Calculated properties

Within optB88-vdW//r²SCAN+rVV10, the reaction OH* + Si(nBu)(OH)3 → C4H11O3Si* + H2O (Si(nBu)(OH)3 = butyltrihydroxysilane) on SiOCH model surface of methylated a-SiO₂ (2.8 Si-CH₃/nm², 1.4 OH/nm²) (in-plane cell area 1.45 nm²) (remark: r2SCAN+rVV10 missed its lab check on barriers; one patch of a glass that a learned potential made; the slab may have a lower form) is found to have an activation barrier from the adsorbed state of 1.57 eV and an apparent barrier (transition state vs. separated reactants) of 0.20 eV.

The etch step *RuOCl + *Cl → RuOCl2(g) (the Ru is an adatom, and takes Cl from the terrace) on Ru(0001) with 1.0 Cl/nm² on the terrace (1.01 nm² slab cell) was studied in RPBE//r²SCAN+rVV10 (remark: not checked against measurements; a higher saddle may lie on the way; its electronic state is in doubt), where its energy barrier equals 1.22 eV and its reverse activation barrier relative to the adsorbed products equals 0.53 eV.